Simulation summary

With RPBE//r²SCAN+rVV10, we obtain for the etch step Cl(g) → Cl (on the site's own Si), with the surface's Ge-Si parted (the first reaction of Cl• near the Si-Si back bond of (*Ge)(*Si)SiCl2; once the site has reacted with 1 Cl2; Ge in place of one of the site's Si neighbours) on chlorine-passivated Si(100)-2×1 surface with one chlorine atom on each dimer atom (1.18 nm² cell) (remark: r2SCAN+rVV10 missed its lab check on barriers; another bond may react more easily; includes the strain of a crowded layer; semilocal DFT tends to lower or remove radicals' barriers) an activation barrier (from the adsorbed state) of 0.33 eV and a reverse barrier of 1.97 eV. With HSE06-D3(BJ)//r²SCAN+rVV10, we obtain for the etch step (*O)3Si(OH) + HCl(g) → (*O)3SiCl + H2O(g) (HCl replacing OH) on amorphous SiO2 surface with 1.4 free OH/nm² (at the Si that starts bonded to O at 1.62, O at 1.64, O at 1.64 and O at 1.66 Å, whose 1.62 Å bond breaks, 1.45 nm² cell) (remark: r2SCAN+rVV10 missed its lab check on barriers; one patch of a glass that a learned potential made; one site of one small amorphous model; other bonds change too; the surface is metastable, as it has a lower form) an activation barrier (from the adsorbed state) of 1.29 eV and an overall barrier (largest rise from any state to a later one, desorption included) of 1.29 eV. With rev-vdW-DF2//r²SCAN+rVV10, we obtain for the reaction O-H* + O-TaCl4* → (O)2TaCl3* + HCl (later ligand exchange; following O-H* + TaCl5 → O-TaCl4* + HCl; the grafted Ta is bonded to one O and one OH of the surface) on amorphous InGaZnO4 with 6.9 OH per nm² (1.16 nm² cell) (remark: r2SCAN+rVV10 missed its lab check on barriers; a lower path may exist; one patch of a glass that a learned potential made) an activation barrier of 0.77 eV, a reverse barrier (from the adsorbed products) of 0.13 eV and an overall barrier (largest rise from any state to a later one, desorption included) of 0.81 eV. With r²SCAN+rVV10, we obtain for the reaction Al-O + HF → Al-F + H-O of one molecule with one Al-O bond in amorphous MgAl2O4 (at one 1.76 Å bond picked for a low transition state, with the attacked Al bonded to 4 O, and the leaving O to 2 Al and 1 Mg at angles of 109° and 151° to the bond) (remark: barely checked against measurements; a learned potential made the glass; other bonds change too; probably about 0.2 eV too low, to judge by coupled cluster on molecules; the search is unsure in glasses with a metal; includes the molecule's move from another atom, where it may react more easily; the attacked bond doesn't fully break; a higher saddle may lie on the way) an activation barrier (from the molecule's lowest state beside the bond) of 0.12 eV. Calculations on the ligand transfer F* + SiCl4 → Cl* + SiFCl3, which hands Cl to a top Al atom (originally bonded to 5 F) on α-AlF3(11-20) (1.39 nm² cell) with rev-vdW-DF2//r²SCAN+rVV10 (remark: r2SCAN+rVV10 missed its lab check on barriers) yield an activation barrier (from the adsorbed state) of 0.39 eV, a transition-state energy (relative to the separated reactants) of -0.18 eV and a reverse barrier (from the adsorbed products) of 0.39 eV. With ωB97M-V//r²SCAN+rVV10, we obtain for the reaction C2H5* + H* → C2H6(g) (recombinative desorption) at two bonded surface atoms (Ga-C2H5 and As-H) on GaAs (110) surface, otherwise clean (1.35 nm² cell) (remark: r2SCAN+rVV10 missed its lab check on barriers; a higher saddle may lie on the way) an activation barrier of 1.74 eV and a reverse barrier (from the adsorbed products) of 2.12 eV. With ωB97M-V//r²SCAN+rVV10, we obtain for the ligand transfer F* + Si(CH3)3(NMe2) → NMe2* + SiF(CH3)3, which hands NMe2 to a top Hf atom (originally bonded to 6 F) on amorphous form of HfF4 (1.39 nm² cell) (remark: r2SCAN+rVV10 missed its lab check on barriers; one site of one small amorphous model) an activation barrier (from the adsorbed state) of 1.42 eV, a transition-state energy (relative to the separated reactants) of -0.29 eV, a reverse barrier (from the adsorbed products) of 0.72 eV and an overall barrier (largest rise from any state to a later one, desorption included) of 1.51 eV. Calculations on the etch step (*N)2SiF2 + H(g) → (*N)SiF2• + *NH (H• breaking the Si-N back bond, from the N side; once the site has reacted with 1 HF) on amorphous Si3N4 surface with 4.3 F/nm² and 4.3 NH/nm² (at a site with one Si that starts bonded to F at 1.58, F at 1.58, N at 1.72 and N at 1.74 Å, whose 1.74 Å bond breaks, 1.16 nm² cell) with HSE06-D3(BJ)//r²SCAN+rVV10 (remark: this method missed its lab check on barriers; a lower path may exist; its edge-sharing tetrahedra may be unusually reactive; one patch of a glass that a learned potential made; one site of one small amorphous model; semilocal DFT tends to lower or remove radicals' barriers; the surface is metastable, as it has a lower form) yield an activation barrier (from the adsorbed state) of 1.41 eV, a transition-state energy (relative to the separated reactants) of 1.34 eV, a reverse barrier of 1.71 eV and an overall barrier (largest rise from any state to a later one) of 1.41 eV. Calculations on the reaction O-H* + W(NtBu)2(NMe2)2 → O-W(NtBu)2(NMe2)* + HNMe2 (first ligand exchange) on hydroxylated monoclinic HfO2(-111), with 2.3 terminal OH and 2.3 bridging OH per nm² (1.31 nm² cell) with rev-vdW-DF2//r²SCAN+rVV10 (remark: r2SCAN+rVV10 missed its lab check on barriers; a lower path may exist) yield an activation barrier (from the adsorbed state) of 0.10 eV, a transition-state energy (relative to the separated reactants) of -1.32 eV and a reverse barrier (from the adsorbed products) of 0.01 eV. Calculations on the reaction Ge2H6(g) → Ge2H5* + H* (dissociative adsorption) at the two atoms of one dimer (bare Ge and bare Ge) on clean silicon (001) surface with a 2×1 reconstruction (2.36 nm² cell) with RPBE//r²SCAN+rVV10 (remark: r2SCAN+rVV10 missed its lab check on barriers; a barrierless path may exist) yield an activation barrier (from the adsorbed state) of 0.68 eV. With r²SCAN+rVV10, we obtain for the reaction I* + H* → HI(g) (recombinative desorption) at neighbouring atoms of two dimers in one row (Ge-I and Ge-H) on (001)-(2×1) surface of Ge, clean away from the reaction site (2.56 nm² cell) (remark: this method missed its lab check on barriers; no saddle was found) an activation barrier of 2.11 eV. Calculations on the etch step *WOCl2 + *Cl → WOCl3(g) (the W is an adatom, and takes Cl from the terrace) on W(110) with 5.3 Cl per nm² on its terrace (1.13 nm² cell) with RPBE//r²SCAN+rVV10 (remark: not checked against measurements; a higher saddle may lie on the way; the saddle may be that of another motion) yield an activation barrier of 0.34 eV and a reverse barrier (from the adsorbed products) of 0.36 eV. Calculations on the reaction C2H5* + H* → C2H6(g) (recombinative desorption) at two bonded surface atoms (Al-C2H5 and N-H) on otherwise adsorbate-free AlN(11-20) (1.07 nm² cell) with RPBE//r²SCAN+rVV10 (remark: r2SCAN+rVV10 missed its lab check on barriers) yield an activation barrier of 1.45 eV. With RPBE//r²SCAN+rVV10, we obtain for the reaction O-H* + Zr(NMe2)4 → O-Zr(NMe2)3* + HNMe2 (first ligand exchange) on chlorinated α-Al2O3(0001), with 5.1 terminal Cl and 5.1 bridging OH per nm² (1.37 nm² cell) (remark: r2SCAN+rVV10 missed its lab check on barriers; a higher saddle may lie on the way; a lower path may exist) an activation barrier (from an intermediate) of 5.02 eV, a transition-state energy (relative to the separated reactants) of 3.72 eV and a reverse barrier (from an intermediate) of 3.46 eV. Calculations on the etch step (*Si)3CH + CH3(g) → (*Si)3C• + CH4(g) (CH3• taking H) on (000-1)-oriented 4H-SiC in which every outermost carbon atom carries one hydrogen atom (0.98 nm² cell) with HSE06-D3(BJ)//r²SCAN+rVV10 with a CCSD(T) cluster correction (remark: this method missed its lab check on barriers; on the hexagonally stacked one of this polytype's two terraces; semilocal DFT tends to lower or remove radicals' barriers) yield an activation barrier (from the adsorbed state) of 0.47 eV, a transition-state energy (relative to the separated reactants) of 0.35 eV, a reverse barrier (from the adsorbed products) of 0.72 eV and an overall barrier (largest rise from any state to a later one, desorption included) of 0.47 eV. With RPBE//r²SCAN+rVV10, we obtain for the reaction Ga(C2H5)3(g) → Ga(C2H5)2* + C2H5* (dissociative adsorption) at two atoms of one trimer (bare As and bare As) on clean InAs(111)B-2×2 (1.92 nm² cell) (remark: r2SCAN+rVV10 missed its lab check on barriers) an activation barrier (from the adsorbed state) of 1.06 eV, a transition-state energy (relative to the separated reactants) of 1.44 eV and an overall barrier (largest rise from any state to a later one) of 1.44 eV.